{"formula": "Ta-doped Σ19 (116)[1-10] symmetric tilt grain boundary of bcc Mo", "case": "occupying Mo lattice sites, 1.63 solutes per nm²", "xc": "LAK + Landauer transport", "remark": "the same calculation in r2SCAN missed its lab check on pure metals' clean boundaries; may not be converged", "solute-induced increase in specific grain boundary resistance [fΩ m²]": -0.038, "resistance–area product (RA) [fΩ m²]": 0.859, "average reflection probability R [%]": 50.6, "Landauer conductance per unit area [×10¹⁵ S/m²]": 0.5887}
{"formula": "NiAl (CsCl structure) Σ3 (112)[1-10] STGB containing Zn substituted for Ni", "case": "4.98 at/nm² of solute", "xc": "r2SCAN + Landauer transport", "remark": "this method missed its lab check on pure metals' clean boundaries; may not be converged", "solute-induced increase in specific grain boundary resistance [fΩ m²]": 0.096, "resistance–area product (RA) [fΩ m²]": 0.387, "average reflection probability R [%]": 28.9, "Landauer conductance per unit area [×10¹⁵ S/m²]": 0.7458}
{"formula": "Cu-decorated Σ5 (210)[001] symmetric tilt GB in face-centred cubic Al", "case": "interstitial occupancy, solute areal density of 1.12×10¹⁴ cm⁻²", "xc": "PBEsol + Landauer transport", "remark": "the same calculation in r2SCAN missed its lab check on pure metals' clean boundaries; may not be converged", "solute-induced increase in specific grain boundary resistance [fΩ m²]": -0.002, "resistance–area product (RA) [fΩ m²]": 0.384, "average reflection probability R [%]": 36.4, "Landauer conductance per unit area [×10¹⁵ S/m²]": 0.9494}
{"formula": "Mg substituting for Ni at the (110) twin boundary in MnP-type NiSi", "case": "2.94 solute atoms per nm²", "xc": "r2SCAN + Landauer transport", "remark": "this method missed its lab check on pure metals' clean boundaries; the solute changed the boundary's structure; may not be converged", "solute-induced increase in specific grain boundary resistance [fΩ m²]": 0.070, "resistance–area product (RA) [fΩ m²]": 1.24, "average reflection probability R [%]": 42.9, "Landauer conductance per unit area [×10¹⁵ S/m²]": 0.3450}
{"formula": "S-decorated Σ5 (210)[001] symmetric tilt GB in face-centred cubic Ir", "case": "occupying Ir lattice sites, 1.21 solutes per nm²", "xc": "r2SCAN + Landauer transport", "remark": "this method missed its lab check on pure metals' clean boundaries; may not be converged", "solute-induced increase in specific grain boundary resistance [fΩ m²]": 0.099, "resistance–area product (RA) [fΩ m²]": 0.555, "average reflection probability R [%]": 53.2, "Landauer conductance per unit area [×10¹⁵ S/m²]": 0.9594}
{"formula": "carbon interstitial at the Σ75 asymmetric grain boundary (3 -4 0)/(2 -11 10) in face-centered cubic copper, misorientation angle 52.2°", "case": "site at rank 3 of 70 in descending stability according to a machine-learned interatomic potential, solute atoms per area 1.04 nm⁻²", "xc": "r2SCAN + Landauer transport", "remark": "this method missed its lab check on pure metals' clean boundaries; may depend on the cell's size; may not be converged", "solute-induced increase in specific grain boundary resistance [fΩ m²]": 0.079, "resistance–area product (RA) [fΩ m²]": 0.275, "average reflection probability R [%]": 24.3, "Landauer conductance per unit area [×10¹⁵ S/m²]": 0.8843}
{"formula": "H at the asymmetric 60° grain boundary (-9 3 4)/(-5 -1 20) in C11b MoSi2", "case": "lowest arrangement found, 3.32 solute atoms per nm²", "xc": "r2SCAN + Landauer transport", "remark": "this method missed its lab check on pure metals' clean boundaries; the solute changed the boundary's structure; sensitive to the cell, as the crystal has few channels", "solute-induced increase in specific grain boundary resistance [fΩ m²]": 11.2, "resistance–area product (RA) [fΩ m²]": 32.2, "average reflection probability R for electrons incident from the (-9 3 4) grain [%]": 78.7, "average reflection probability R for electrons incident from the (-5 -1 20) grain [%]": 81.9, "Landauer conductance per unit area [×10¹⁵ S/m²]": 0.02495}
{"formula": "interstitial C atom at the asymmetric 53° (12 -10 -2 3)/(-4 -6 10 13) GB in hcp Ru", "case": "site at rank 3 of 123 in descending stability according to a machine-learned interatomic potential, solute atoms per area 0.77 nm⁻²", "xc": "PBEsol + Landauer transport", "remark": "the same calculation in r2SCAN missed its lab check on pure metals' clean boundaries", "solute-induced increase in specific grain boundary resistance [fΩ m²]": -0.007, "resistance–area product (RA) [fΩ m²]": 0.781, "mean reflection probability, electrons incident from (12 -10 -2 3) grain [%]": 51.6, "mean reflection probability, electrons incident from (-4 -6 10 13) grain [%]": 58.8, "Landauer conductance per unit area [×10¹⁵ S/m²]": 0.7071}
{"formula": "interstitial C solute at the asymmetric θ-CuAl2 grain boundary with boundary planes (-5 -3 4) and (-3 2 1) and misorientation angle 31°", "case": "site at rank 3 of 95 in descending stability according to a machine-learned interatomic potential, solute atoms per area 0.91 nm⁻²", "xc": "r2SCAN + Landauer transport", "remark": "this method missed its lab check on pure metals' clean boundaries", "solute-induced increase in specific grain boundary resistance [fΩ m²]": 0.073, "resistance–area product (RA) [fΩ m²]": 1.07, "average reflection probability R for electrons incident from the (-5 -3 4) grain [%]": 51.1, "average reflection probability R for electrons incident from the (-3 2 1) grain [%]": 49.6, "Landauer conductance per unit area [×10¹⁵ S/m²]": 0.4699}
{"formula": "Si at the Σ5 (310)[001] symmetric tilt grain boundary in fcc Rh", "case": "substituting for Rh, 4.38 solute atoms per nm²", "xc": "LAK + Landauer transport", "remark": "the same calculation in r2SCAN missed its lab check on pure metals' clean boundaries; may not be converged", "solute-induced increase in specific grain boundary resistance [fΩ m²]": 0.11, "resistance–area product (RA) [fΩ m²]": 0.613, "average reflection probability R [%]": 59.3, "Landauer conductance per unit area [×10¹⁵ S/m²]": 0.9684}
{"formula": "Cl substituting for Si at the (113) twin boundary in C54 TiSi2", "case": "1.4 solute atoms per nm², with a the shortest axis and c the longest", "xc": "PBEsol + Landauer transport", "remark": "the same calculation in r2SCAN missed its lab check on pure metals' clean boundaries; may not be converged", "solute-induced increase in specific grain boundary resistance [fΩ m²]": 0.41, "resistance–area product (RA) [fΩ m²]": 2.07, "average reflection probability R [%]": 55.4, "Landauer conductance per unit area [×10¹⁵ S/m²]": 0.2679}
{"formula": "O_i at an asymmetric Σ27 GB in bcc W ((1 -4 1)/(-11 -4 5), 35.4°)", "case": "site at rank 29 of 88 in descending stability according to a machine-learned interatomic potential, solute atoms per area 0.78 nm⁻²", "xc": "PBEsol + Landauer transport", "remark": "the same calculation in r2SCAN missed its lab check on pure metals' clean boundaries; the solute changed the boundary's structure", "solute-induced increase in specific grain boundary resistance [fΩ m²]": 0.045, "resistance–area product (RA) [fΩ m²]": 1.41, "average reflection probability R for electrons incident from the (1 -4 1) grain [%]": 57.4, "average reflection probability R for electrons incident from the (-11 -4 5) grain [%]": 56.5, "Landauer conductance per unit area [×10¹⁵ S/m²]": 0.4040}